formula & symmetry & case & theory & remark & result \\
\hline
Hf2TaSSe5 & - & neutral V_Se defect (site 1 of 5) in a sheet, supercell of 27 atoms & optB88-vdW & - & work function 5.1 eV \\
triclinic Ag2Mo2O7 & - & Hg_Ag defect (5-fold site), site fraction 1/8 & DFT-LDA & doubtful & total spin magnetic moment of the cell 0.000 μ_B; largest on-site spin moment 0.000 μ_B \\
Co3Zn & P4/mmm & (110)-oriented surface, 5.3 Å thick film & DFT (PBEsol) & - & net magnetization 1.3 μB/atom \\
LaGa3 & C2/m & Zn substituting for Ga (site 3 of 3), 1 in 24 & HSE12s & - & N(E) within ~0.4 eV of E_F 0.199 states/eV per atom \\
YAu2Si2 & I4/mmm & Sb_Si defect, site fraction 1/10 & HSE06 hybrid DFT & - & N(E) within ~0.4 eV of E_F 0.180 states/eV per atom \\
Ni3AuPb6 & C2/m & - & r2SCAN meta-GGA & - & N(E) within ~0.4 eV of E_F 0.478 states/eV per atom \\
Sc6PtP2Se3 & P-1 & neutral Se vacancy (site 2 of 2), 36-atom cell, from the pure elements & rev-vdW-DF2 & doubtful: it includes the strain energy of another functional's geometry & formation energy 4.3 eV \\
ZrTa2C & Cmmm & (100) surface, 7.2 Å film & r2SCAN+rVV10 & - & work function 4.5 eV \\
MgZrRh & Pnma & (100)-oriented surface, 11.1 Å thick film & r2SCAN+SOC & - & calculated band-gap energy 0.0 eV \\
ZrSnSe4 & P2/c & freestanding sheet, 2 ML & HSE06+D3 & - & calculated band-gap energy 1.1 eV \\
Au5Cu2Ni2 & Imm2 & - & r2SCAN meta-GGA & - & N(E) within ~0.4 eV of E_F 0.651 states/eV per atom \\
Y2Rh3Si & P6_3/mmc & (10-10)-oriented surface, 9.5 Å thick film & SG4 & doubtful: it includes the strain energy of another functional's geometry & surface energy 1.9 J/m² \\
V3Fe2 & P4/mmm & (110)-oriented surface, 8.1 Å thick film & SevenNet-0 (machine-learned potential) & - & surface energy 2.1 J/m² \\
ScZr5N6 & C2/m & (010)-oriented surface, 4.8 Å thick film & HSE06 hybrid DFT & - & N(E) within ~0.2 eV of E_F 0.486 states/eV per atom \\
La2Pd2Ge & P4/mbm & - & r2SCAN meta-GGA & - & calculated band-gap energy 0.0 eV \\
FeCoAl2 & Pmma & Ga_Al defect (next to 2 Co and 6 Fe), site fraction 1/16 & r2SCAN+rVV10 & doubtful: it includes the strain energy of another functional's geometry & substitution energy 0.1 eV \\
YNiCu & Pmma & - & r2SCAN meta-GGA & - & formation energy per atom -0.3 eV per atom \\
Ti5VGa6 & Immm & (001)-oriented surface, 11.7 Å thick film & DFT (PBEsol) & - & work function 4.1 eV \\
ordered W0.5Mo0.5 & P4/nmm & (100)-oriented surface, 8.9 Å thick film & DFT (PBEsol) & - & work function 4.8 eV \\
BaScP2O8 & P-3m1 & - & HLE17 & - & N(E) within ~0.4 eV of E_F 0.773 states/eV per atom \\
Cd2SnS4 & I-42m & - & r2SCAN meta-GGA & - & directionally averaged hole effective mass (harmonic mean) 1.100 mₑ \\
Sr4RuGaO8 & Cmmm & Na substituting for Sr (site 2 of 2), 25% Na & DFT (PBEsol) & not the ground state & total spin magnetic moment of the cell 2 μ_B; largest on-site spin moment 1.059 μ_B \\
Co2Hf3Si4 & C2/m & (110)-oriented surface, 3.6 Å thick film & DFT (PBEsol) & - & surface energy 2.3 J/m² \\
Hf3Ti3Ge2Si & P-62m & (10-10)-oriented surface, 6.0 Å thick film & DFT (PBEsol) & - & N(E) within ~0.2 eV of E_F 1.370 states/eV per atom \\
Fe4Pt3Pd2 & C2/m & (001)-oriented surface, 7.7 Å thick film & vdW-DF-C09 & - & N(E) within ~0.2 eV of E_F 0.825 states/eV per atom; spin polarization near E_F -61.36 %; largest on-site spin moment 3.219 μ_B \\
Ca2PdAl3 & R-3m & neutral V_Ca defect, pure-element reservoirs, 24-atom supercell & DFT (PBEsol) & - & formation energy 2.1 eV \\
In2Ga2S5Se & C2 & (100)-oriented surface, 18.6 Å thick film & r2SCAN+SOC & doubtful: it includes the strain energy of another functional's geometry & surface energy 0.1 J/m² \\
HfScZr6Sb4P4 & Cm & - & HISS & - & calculated band-gap energy 0.0 eV \\
LaZr8 & I4/mmm & (001)-oriented surface, 4.5 Å thick film & DFT (PBEsol) & - & work function 3.7 eV \\
Cu3AsS4 & P-43m & Ge_S defect, site fraction 1/16 & SevenNet-l3i5 (machine-learned potential) & - & substitution energy 0.7 eV \\
ThSi2-type YSi2 & I41/amd & Ca substituting for Y, 1 in 10 & r2SCAN meta-GGA & - & unit-cell parameter a 4.012 Å; cell parameter along the c axis 14.35 Å; ⟨d_NN⟩ (dopant site, 12-fold coordination) 3.103 Å; atomic volume change ΔΩ/Ω_0 0.672 % \\
AgCu2Al & Pmmn & (100)-oriented surface, 4.3 Å thick film & HSE06 hybrid DFT & - & N(E) within ~0.2 eV of E_F 0.414 states/eV per atom \\